Computed values

crystal; symmetry; theory; site magnetic moment (max.) [μ_B]; magnetic polarization J [T]
FePdF5; No. 15; DFT-r2SCAN; 3.92; 0.00